DFT results

Formula	System	Method	Remark	Excess stress per face along the cell's 7.11 Å edge (positive if tensile) [N/m]	Excess stress per face perpendicular to the cell's 7.11 Å edge (positive if tensile) [N/m]	Magnitude of the shear excess stress per face along the cell's 7.11 Å edge [N/m]
vacuum-separated HfO₂ (111) slab containing 5 cation planes and constructed from the non-centrosymmetric orthorhombic structure (space group Pca2_1)	polar axis c, with 1 × (O²⁻ added on the positive face and O²⁻ taken off on the negative face) per 45 Å² cell	r2SCAN+rVV10	not checked against measurements; includes the effect of the field from its faces' net charge	7.27	2.37	0.02